| Formula | Symmetry | Theory | Mean Bader charge (K) [e] | Mean Bader charge (Au) [e] | Mean Bader charge (Se) [e] |
|---|---|---|---|---|---|
| AuKSe | Cmcm | r2SCAN+rVV10 | 0.81 | -0.17 | -0.64 |